DFT results

TaHfSr₂O₆ (space group Fm-3m, no. 225) / r2SCAN / real part of the dielectric constant at a wavelength of 633 nm 0.13 / imaginary part of the relative permittivity at 633 nm 0.98
RhYSi (space group Pnma, no. 62) / r2SCAN / real part of the dielectric constant at a wavelength of 633 nm 6.7 / imaginary part of the relative permittivity at 633 nm 14
Cd₈Pt₄Ca₃ (space group Fm-3m, no. 225) / r2SCAN / real part of the dielectric constant at a wavelength of 633 nm -9.7 / imaginary part of the relative permittivity at 633 nm 12
Pd₆NbCa (space group P4/mmm, no. 123) / r2SCAN / real part of the dielectric constant at a wavelength of 633 nm -0.54 / imaginary part of the relative permittivity at 633 nm 37
Ca3Pt8Ag (space group R3m) / r2SCAN / real part of the dielectric constant at a wavelength of 633 nm -8.8 / imaginary part of the relative permittivity at 633 nm 19
ScPdAuSn (space group F-43m) / r2SCAN / real part of the dielectric constant at a wavelength of 633 nm -8.2 / imaginary part of the relative permittivity at 633 nm 13
WTa₄C₅ (space group R-3m, no. 166) / r2SCAN / real part of the dielectric constant at a wavelength of 633 nm -12 / imaginary part of the relative permittivity at 633 nm 11
Zn₅Pd₆Zr (space group Cmmm, no. 65) / r2SCAN / real part of the dielectric constant at a wavelength of 633 nm -0.68 / imaginary part of the relative permittivity at 633 nm 25